* α-cristobalite SiO2(101) surface with a single-silanol density of 4.9 nm⁻², reaction O-Si(OEt)3* + O3 → O-Si(OEt)2(OCHMe-OOOH)* (oxidant's insertion; following O-H* + Si(OEt)4 → O-Si(OEt)3* + EtOH; the grafted Si is bonded to one O of the surface), 1.63 nm² cell: transition-state theory on rev-vdW-DF2//r2SCAN+rVV10 (remark: not checked against measurements; one determinant describes ozone poorly) log10(k/s⁻¹) from the adsorbed state at 300 °C 8.2, log10(k/s⁻¹) from the adsorbed state at 400 °C 8.7